First-principles data

At the r²SCAN+rVV10 level, monoclinic (P21/c) Hf0.5Zr0.5O2 with Y on 3.12% of the cation sites and F on 1.56% of the anion sites (stress-free, one quasi-random Zr16Hf15YO63F cell) shows a monoclinic β angle of 99.1 deg and a crystal volume per cation-sublattice site of 34.86 Å3.
According to r²SCAN+rVV10, P21/c Hf$_{0.5}$Zr$_{0.5}$O$_2$ with 18.8% of the cations replaced by Tb, charge-balanced by O vacancies at 4.69% site concentration (stress-free, one quasi-random Hf13Zr13Tb6O61 cell) has a monoclinic β angle of 98.4 deg and a crystal volume per cation-sublattice site of 35.79 Å3.